DFT results

## tetragonal As2Mg4P2Pb (P4/mmm)
PET-OMat-S (machine-learned potential) results
bulk modulus: 38 GPa

## hexagonal niobium titanium nitride Nb2Ti3N5 (P-6m2)
PBEsol+DMFT results
largest lasting moment of a d shell in the paramagnet: 0.227 μB
largest instantaneous moment of a d shell: 1.572 μB
mass enhancement of the quasiparticles: 1.262

## tetragonal LaSr3Pd intermetallic (I4mm)
r2SCAN+SOC results
remark: doubtful: the average over energy may be far from the value at the Fermi level itself, and can even change the other way
density of states within about 0.2 eV of the Fermi level: 0.986 states/eV per atom

## trigonal H2O3Zn2 (P-3m1)
BEEF-vdW results
elastic constant C33: 28.77 GPa
elastic constant C44: 10.18 GPa
Poisson's ratio (Hill average): 0.287